First-principles data

compound	symmetry	case	functional	remark	energy of formation [eV]
heterogenite (HCoO₂)	R-3m	V_Co×, pure-element reservoirs, 64-atom supercell	DFT (PBEsol)	doubtful: the cell's symmetry or starting geometry may have kept it from a lower structure	3.03
Al₂In₆N₅P₃	Cm	Nᵢ×, pure-element reservoirs, 32-atom supercell	r²SCAN+SOC	doubtful: it includes the strain energy of another functional's geometry	2.50
Cs₃H₂F	P-3m1	Csᵢ×, pure-element reservoirs, 24-atom supercell	r2SCAN meta-GGA	-	2.85
Sr2MgAu3Al4	P-4m2	neutral Al vacancy (site 2 of 3), 30-atom cell, from the pure elements	r²SCAN+SOC	doubtful: it includes the strain energy of another functional's geometry	1.63
LaZrGe	P4/nmm	neutral Zr interstitial, 24-atom cell, from the pure elements	r²SCAN+D3(BJ)+SOC	doubtful: it includes the strain energy of another functional's geometry	2.20
Mo₃TaS₇Se	P3m1	Se_S× (site 3 of 7), pure-element reservoirs, 48-atom supercell	SCAN+rVV10	doubtful: it includes the strain energy of another functional's geometry	0.66
ZnSrC₂N₄	P2₁/m	C_Zn×, pure-element reservoirs, 32-atom supercell	SG4	-	2.72
LaPd8Cu4	C2/m	neutral Pd-on-Cu antisite, 26-atom cell, from the pure elements	DFT (PBEsol)	-	0.34
La₅Ge₂Te	Fmmm	Teᵢ×, pure-element reservoirs, 32-atom supercell	DFT (PBEsol)	-	-0.71
GaZn₈Mg₃	Cm	V_Zn× (site 5 of 6), pure-element reservoirs, 36-atom supercell	r2SCAN meta-GGA	doubtful: it includes the strain energy of another functional's geometry	0.04
Ti₄GeSb₇	Pm	V_Ti× (site 3 of 4), pure-element reservoirs, 24-atom supercell	DFT (PBEsol)	-	2.02
MnFe14Co	Cmmm	neutral Fe vacancy (site 2 of 6), 32-atom cell, from the pure elements	N12	doubtful: it includes the strain energy of another functional's geometry	2.33